{"formula": "tetragonal ZrInBi", "sg": "P4/nmm, tetragonal", "xc": "r2SCAN+rVV10", "interband ε2 (0.5 eV)": 20, "interband ε2 (0.75 eV)": 26, "interband ε2 (1 eV)": 34, "interband ε2 (1.25 eV)": 39, "interband ε2 (1.5 eV)": 38, "interband ε2 (2 eV)": 32}
{"formula": "rhombohedral Y2Ru3Pd", "sg": "R-3m, rhombohedral", "xc": "r2SCAN", "interband ε2 (3 eV)": 16, "interband ε2 (5 eV)": 7.5}